Within PBEsol+DMFT, Fe3GeO4 in I-42m (at 6 GPa) (remark: not the ground state) is found to have a largest long-lived d-shell local moment in the paramagnetic state of 3.782 Bohr magnetons and a largest equal-time local magnetic moment of any d shell of 3.818 Bohr magnetons.
Within PBEsol+DMFT, Cr₂Ti₃O₈ in No. 12 (using the Cu₂Ti₃O₈ cell parameters) is found to have a largest long-lived d-shell local moment in the paramagnetic state of 3.822 Bohr magnetons and a largest equal-time local magnetic moment of any d shell of 3.890 Bohr magnetons.
Within PBEsol+DMFT, Co₄Cu in No. 166 is found to have a largest long-lived d-shell local moment in the paramagnetic state of 0.723 Bohr magnetons, a largest equal-time local magnetic moment of any d shell of 1.590 Bohr magnetons and a ratio of the quasiparticle effective mass to the band mass of 2.095.
Ca₂MnBiO₆ in No. 12 (ε_[010] = -1.6%, uniaxial) was studied in PBEsol+DMFT, where its largest long-lived d-shell local moment in the paramagnetic state equals 3.140 Bohr magnetons and its largest equal-time local magnetic moment of any d shell equals 3.341 Bohr magnetons.
BaPd₂Si in No. 194 was studied in PBEsol+DMFT, where its largest long-lived d-shell local moment in the paramagnetic state equals 0.016 Bohr magnetons, its largest equal-time local magnetic moment of any d shell equals 0.627 Bohr magnetons and its ratio of the quasiparticle effective mass to the band mass equals 1.008.
Within PBEsol+DMFT, TiW₂CrN₂ in No. 99 is found to have a largest long-lived d-shell local moment in the paramagnetic state of 0.037 Bohr magnetons, a largest equal-time local magnetic moment of any d shell of 1.797 Bohr magnetons and a ratio of the quasiparticle effective mass to the band mass of 1.076.
NiPt in Amm2 (+1% uniaxial strain along [001], other dimensions held) was studied in PBEsol+DMFT, where its largest long-lived d-shell local moment in the paramagnetic state equals 0.464 Bohr magnetons, its largest equal-time local magnetic moment of any d shell equals 1.067 Bohr magnetons and its ratio of the quasiparticle effective mass to the band mass equals 1.816.
Within PBEsol+DMFT, LaNi₅ in No. 191 (using the PuNi₅ cell parameters) is found to have a largest long-lived d-shell local moment in the paramagnetic state of 0.173 Bohr magnetons, a largest equal-time local magnetic moment of any d shell of 1.029 Bohr magnetons and a ratio of the quasiparticle effective mass to the band mass of 1.736.